Simulation summary

Mn3Co2Ni7 [Pmmm], at 8 GPa by PBEsol → magnetic moment per atom 1.05 μB per atom
In2Ga2As3Sb [Fmm2] by HSE06 → calculated min. direct gap 0.411 eV
Nb$_3$TeI$_7$ [P3m1], -1.6% strain applied along the [11-20] axis by HSE06+D3(BJ) → calculated min. direct gap 1.159 eV
MgLa3N [Pmmm], -2% biaxial strain in the (010) plane by r2SCAN → calculated energy band gap 0.00 eV
Pd4InSn2Sb [Pmm2] by HSE06 → calculated energy band gap 0.00 eV
Bi$_4$O$_3$Te$_3$ [R3m] by r²SCAN+D4 → CBM effective mass 0.23 m₀
La$_3$NiO [Pm-3m] by PBEsol → cell volume per atom 23.4 Å³ per atom
Hf$_3$Ga$_2$ [P4/mbm], +3% biaxial (001) strain at constant perpendicular cell length by HSE06 → calculated energy band gap 0.00 eV
ZrSnS$_4$ [C2/m], same cell size and shape as ZrTiS$_4$ by rev-vdW-DF2 → B$_0$ 59 GPa
LaIrAg [Imma] by r2SCAN → cell volume per atom 20.4 Å³ per atom
Gd$_3$S$_2$F$_4$ [I4/mmm] by r2SCAN → ΔH$_f$ -3.48 eV atom⁻¹
SrB2S4 [I4/m] by PET-MAD-S 1.6 (machine-learned potential) → B$_0$ 34 GPa
PbPdPt$_2$O$_6$ [Cmmm] by MACE-MPA-0 (machine-learned potential) → ΔH$_f$ -0.80 eV atom⁻¹
PbGe$_3$Te$_4$ [R3m], at 1 GPa by PBEsol → median photon energy hν for optical transitions 1.626 eV
RbCuCrTe2 [I-4m2] by LDA (remark: doubtful: it includes the strain energy of another functional's geometry) → ΔH$_f$ -0.22 eV atom⁻¹
CuGaClBr$_3$ [P1] by PBEsol (remark: without LO-TO splitting) → maximum zone-center phonon frequency (no LO-TO splitting) 328 cm⁻¹